Calculated properties

With hybrid DFT (HSE06), we obtain for Si substituting for P in B4N3P (space group Amm2) (1 in 8) (remark: doubtful: it includes the strain energy of another functional's geometry) a substitution energy E_sub of 2.98 eV. Calculations on a (10-10)-oriented trigonal Mo5Ta surface (space group P-3m1, no. 164) (15.5 Å film) with r²SCAN+D3(BJ)-ATM+SOC (remark: doubtful) yield a mean density of states in a window of roughly ±0.2 eV centred on EF of 0.641 states/eV per atom. Calculations on a neutral Si vacancy (site 3 of 4) in Si2CGe (space group Pmc21) (32-atom cell) with DFT (r2SCAN) yield a mean density of states in a window of roughly ±0.4 eV centred on EF of 0.115 states/eV per atom. Calculations on tetragonal AlPdCaSi2 (space group I-4m2, no. 119) with hybrid DFT (HSE06) yield a mean density of states in a window of roughly ±0.4 eV centred on EF of 0.174 states/eV per atom.